DFT results

formula & symmetry & case & method & remark & result \\
\hline
LuIrF$_6$ & #148 & - & TM & doubtful & electron effective mass 1.40 m₀ \\
ordered K$_{0.75}$Rb$_{0.25}$I & #65 & - & r2SCAN & - & mass per unit volume 3.196 g cm⁻³; ⟨d$_{NN}$⟩ 3.559 angstrom; a 10.15 angstrom; length of lattice vector b 14.35 angstrom; c 5.069 angstrom; average I-site bond length (6 nearest neighbors) 3.587 angstrom \\
MoRu$_3$Si$_4$ & #146 & - & r2SCAN & - & mass per unit volume 7.986 g cm⁻³; ⟨d$_{NN}$⟩ 2.390 angstrom; a 6.692 angstrom; c 8.228 angstrom; average Mo-site bond length (13 nearest neighbors) 2.714 angstrom \\
BaScAgTe3 & Cmcm & - & SG4 & - & ΔE$_f$ -1.14 eV/atom \\
Ca2AuSn & P4/mmm & - & BLYP & - & density of states N(E) averaged over approximately E$_F$ ± 0.2 eV 0.428 states/eV per atom \\
AuScS$_2$ & #166 & - & DD-r²SCANH & - & calculated min. direct gap 3.220 eV \\
LuVSe$_4$ & #88 & - & SevenNet-l3i5 (machine-learned potential) & doubtful: the cell is unstable against strain in DFT & elastic modulus C$_{11}$ 91.79 GPa; elastic modulus C$_{12}$ 66.25 GPa; elastic modulus C$_{13}$ 46.39 GPa; elastic modulus C$_{33}$ 59.22 GPa; elastic modulus C$_{44}$ 4.07 GPa \\
ordered Ba$_{0.5}$Sr$_{0.25}$Ca$_{0.25}$Se & #10 & - & PBEsol & - & average volume per atom 31.2 Å³ per atom \\
CaAg$_2$Ge$_2$ & #139 & -2% uniaxial strain along [110] & PBEsol & without LO-TO splitting & ω$_{max}$(Γ) 261 cm⁻¹ \\
Ag2Zn5Al & I4/mmm & - & PBEsol & - & lowest zone-center optical phonon frequency (negative if imaginary) 72.82 cm⁻¹; phonon-limited basal-plane resistivity at room temperature 7.781 μΩ cm; phonon-limited electrical resistivity ρ$_c$ at room temperature 8.120 μΩ cm; electron-phonon coupling constant λ 0.488; electronic mean free path ℓ at room temperature 11.36 nm \\
Rb$_2$AlH$_5$ & #123 & on the lattice of Cs2AlH5 & evGW0@r²SCAN & - & calculated min. direct gap 5.188 eV \\
ScMoFe$_4$ & #216 & - & r²SCAN+rVV10 & doubtful: it includes the strain energy of another functional's geometry & ΔE$_f$ 0.06 eV/atom \\